Simulation summary

With v2-sregTM, we obtain for PtNbGe (010) [Pnma, orthorhombic] (7.9 Å film) an electronic density of states near the Fermi level (within about 0.2 eV) of 0.824 states/eV per atom.
Calculations on SnNb2Hf (010) [P2_1/m, monoclinic] (5.4 Å film) with HSE12s yield an electronic density of states near the Fermi level (within about 0.2 eV) of 0.892 states/eV per atom.